Simulation summary

indium titanium sulfide (In2Ti3S6) [P-1, #2] by r²SCAN → shortest Ti–S distance 2.42 Å, shortest In–S distance 2.80 Å
MnAl2 [Pnma] by r²SCAN → resistivity × MFP, worst axis 29.6 ×10⁻¹⁶ Ω m²
rhodium bismuth sulfide (Rh7Bi4S4) [C2/m, #12] by r²SCAN → Fermi-level density of states 0.51 per eV per atom
La-Zr-Ir-Al compound LaZrIr2Al [I-4m2, #119] by r²SCAN → volume 21 Å³ per atom
Ti-Ta-Cr-Ru compound TiTaCrRu [P4mm, #99] by r²SCAN → E_form -0.3 eV/atom
cesium sodium thallium bromide (CsNaTl2Br8) [I-4, #82] by r2SCAN+rVV10 → electron occupation of the 5p subshell per cesium atom 6.0, mean energy of the filled cesium 5p states measured from the valence band edge -6.17 eV, electron occupation of the 6s subshell per thallium atom 1.1, mean energy of the filled thallium 6s states measured from the valence band edge -5.67 eV, electron occupation of the 6p subshell per thallium atom 1.4, electron occupation of the 4p subshell per bromine atom 5.4
sodium actinium osmium oxide (NaAc2OsO6) [P2_1/c, #14] by r²SCAN → electron occupation of the 6d subshell per actinium atom 1.0, mean energy of the filled actinium 6d states measured from the valence band edge -3.82 eV, electron occupation of the 5f subshell per actinium atom 0.4, mean energy of the filled actinium 5f states measured from the valence band edge -3.34 eV, electron occupation of the 5d subshell per osmium atom 5.2, mean energy of the filled osmium 5d states measured from the valence band edge -4.30 eV
Zr-Zn-Ga compound Zr6Zn5Ga [Immm, #71] by r²SCAN → abs. cross section per particle volume (small sphere in water, 400–700 nm) 13 μm²/μm³, abs. cross section per particle volume (small sphere in water, 700–1350 nm) 4.1 μm²/μm³
barium copper bismuth antimonide (BaCuBiSb) [P4/nmm, #129] by r2SCAN+rVV10 → resistivity × MFP, worst axis 167 ×10⁻¹⁶ Ω m²
Dy-Tl compound Dy5Tl3 [I4/mcm, #140] by r²SCAN → ε1 at 633 nm -3.4, imaginary part of the dielectric function at 633 nm 11
Y-Pd-Sn compound Y3Pd4Sn4 [Immm, #71] by r²SCAN → color coordinate L* 76, CIELAB a* 0.00, CIELAB b* 9, CIELAB chroma C* 9
MgSn(SO4)3 [R3c] by r²SCAN → computed smallest valence-to-conduction band separation at the same k-point 3.44 eV, computed electronic band gap Eg with SOC included 3.44 eV
Y4Ir2In5 [P2/m] by r²SCAN → Fermi-level density of states 0.60 per eV per atom
CoIr3 [I4/mmm] by r²SCAN → interband imaginary permittivity ε″ at 0.5 eV 82, interband imaginary permittivity ε″ at 0.75 eV 75, interband imaginary permittivity ε″ at 1 eV 59, interband imaginary permittivity ε″ at 1.25 eV 59, interband imaginary permittivity ε″ at 1.5 eV 55, interband imaginary permittivity ε″ at 2 eV 45
NaSn4(PO4)3 [R3c] by r²SCAN → ratio of bulk modulus to shear modulus 1.28, P-wave velocity VP 3.00 km/s, speed of sound (transverse waves) 1.86 km/s, average acoustic velocity 2.05 km/s, Debye temperature TD 240 K, theoretical minimum κL 0.58 W/m·K
Fe-Ir compound Fe13Ir3 [Amm2, #38] by r²SCAN → Fe 3d projected DOS at the Fermi level (states/eV per Fe atom) 0.30, Ir 5d projected DOS at the Fermi level (states/eV per Ir atom) 0.55
lanthanum cobalt germanide (LaCo2Ge2) [P4/nmm, #129] by r²SCAN → plasma frequency ωp 2.76 eV, root-mean-square Fermi velocity 2.61 ×10⁵ m/s, ρ·λ 18.5 ×10⁻¹⁶ Ω m², lowest plasma frequency ωp 1.89 eV, maximum plasma energy ħω_p 3.10 eV, ρλ product along the best axis 15.2 ×10⁻¹⁶ Ω m²
V-Pd-Cu compound VPd2Cu2 [C2/m, #12] by r²SCAN → V 3d projected DOS at the Fermi level (states/eV per V atom) 1.06, Pd 4d projected DOS at the Fermi level (states/eV per Pd atom) 0.22, Cu 3d projected DOS at the Fermi level (states/eV per Cu atom) 0.072
B2 AuSc by r²SCAN → shortest Sc–Au distance 2.93 Å
Ba3Sr2Ca2 [C2/m] by r²SCAN → E_form 0.0 eV/atom
Mn4Nb2O9 [Cc] by HSE06 → computed band gap 3.4 eV
Sc-Rh-Ga compound Sc3RhGa5 [Amm2, #38] by r²SCAN → E_form -0.7 eV/atom
Sc-Pd-Cu compound ScPd8Cu2 [C2/m, #12] by r²SCAN → abs. cross section per particle volume (small sphere in water, 400–700 nm) 15 μm²/μm³, abs. cross section per particle volume (small sphere in water, 700–1350 nm) 3.9 μm²/μm³
lanthanum tungsten nitride [Amm2, #38] by r²SCAN → ε1 at 633 nm 11, imaginary part of the dielectric function at 633 nm 3.2